Calculated properties

Li2AgBi in F-43m; G₀W₀@HSE06 with spin-orbit coupling; inversion energy by G0W0 (negative if inverted) -1.13 eV; margin of the class by G0W0 1.13 eV
triclinic Rb₂Sb₂Te₅ in No. 2; G₀W₀@HSE06 with spin-orbit coupling; inversion energy by G0W0 (negative if inverted) 1.07 eV; margin of the class by G0W0 1.07 eV
orthorhombic ZrAsTe in No. 71; G₀W₀@HSE06 with spin-orbit coupling; inversion energy by G0W0 (negative if inverted) -1.82 eV; margin of the class by G0W0 1.81 eV
cubic RhSbTe in No. 198; G₀W₀@HSE06 with spin-orbit coupling; inversion energy by G0W0 (negative if inverted) 1.64 eV
tetragonal BeSnSb₂ in No. 122; G₀W₀@HSE06 with spin-orbit coupling; inversion energy by G0W0 (negative if inverted) 0.82 eV; margin of the class by G0W0 0.82 eV
rhombohedral HgIn₂Te in No. 166; G₀W₀@HSE06 with spin-orbit coupling; inversion energy by G0W0 (negative if inverted) 1.03 eV; margin of the class by G0W0 1.03 eV
BiO2 in C2/c; G₀W₀@HSE06 with spin-orbit coupling; inversion energy by G0W0 (negative if inverted) 3.46 eV; margin of the class by G0W0 3.46 eV
Ga4GeSb2Te in I-42m; G₀W₀@HSE06 with spin-orbit coupling; inversion energy by G0W0 (negative if inverted) 0.91 eV; margin of the class by G0W0 0.91 eV